Ti$_2$LuN$_2$ [Immm, No. 71] | PBEsol | net magnetic moment μ: 0.00 μB per atom
MoLa$_2$LiO$_6$ [P2$_1$/c, No. 14] | r2SCAN+U | net magnetic moment μ: 0.10 μB per atom
Mo$_6$CaLi$_2$Se$_8$ [P$\bar{1}$, No. 2] | r2SCAN | net magnetic moment μ: 0.00 μB per atom
VIO5 [P21] | r2SCAN+rVV10 | net magnetic moment μ: 0.00 μB per atom